Compound & Case & Method & Remark & Distance from O to its nearest bonded Ru neighbour [Å] & Length of the longest oxygen–ruthenium bond [Å] & Bond length between surface O and adsorbate Si [Å] \\
\hline
(2×2)-O/Ru(0001) (0.25 ML, hcp hollow) & surface O atom (bonded to 3 Ru, and to Si of the adsorbate; 0.2 Å above the adsorbate-free surface's top heavy atom) beside reacted SiHMe3 (split into C3H9Si (on O) and H (on Ru)), adsorption density 0.99 nm⁻² & r²SCAN+rVV10 & other products may be lower & 2.12 & 2.15 & 1.70 \\